RPBE run on single W adatom on Mo(110) with 0.25 ML Al substituted into the top layer (remark: the same calculation in r2SCAN+rVV10 missed its lab check on metal adatoms; the added element's arrangement is assumed) finished: adsorption energy from the free atom (negative if bound) = -5.848 eV
RPBE run on Pt adatom on Cu(100) (remark: the same calculation in r2SCAN+rVV10 missed its lab check on metal adatoms) finished: adsorption energy from the free atom (negative if bound) = -4.388 eV
r²SCAN+rVV10 run on single Cu adatom on Ta(110) with 0.25 ML Ag substituted into the top layer (remark: this method missed its lab check on metal adatoms; the added element's arrangement is assumed) finished: adsorption energy from the free atom (negative if bound) = -3.881 eV
PBEsol run on single Ru adatom on 1L-WS2 (remark: the same calculation in r2SCAN+rVV10 missed its lab check on metal adatoms) finished: adsorption energy from the free atom (negative if bound) = -3.459 eV
r²SCAN+rVV10 run on isolated Ir adatom on the bare TaC(100) surface (remark: this method missed its lab check on metal adatoms) finished: adsorption energy from the free atom (negative if bound) = -5.673 eV
PBEsol run on isolated Pt adatom on 2 ML of pseudomorphic Pt on Ir(111) (remark: the same calculation in r2SCAN+rVV10 missed its lab check on metal adatoms; the added element's arrangement is assumed) finished: adsorption energy from the free atom (negative if bound) = -4.706 eV
PBEsol run on isolated Co adatom on Cl-terminated Si(100)-(2×1) (one Cl per dimer atom) (remark: the same calculation in r2SCAN+rVV10 missed its lab check on metal adatoms; it lies within the top layers, so is no ordinary adatom; functionals disagree on its spin) finished: adsorption energy from the free atom (negative if bound) = -5.074 eV
r²SCAN+rVV10 run on single Cu adatom on 1L-MoTe2 (remark: this method missed its lab check on metal adatoms) finished: adsorption energy from the free atom (negative if bound) = -1.753 eV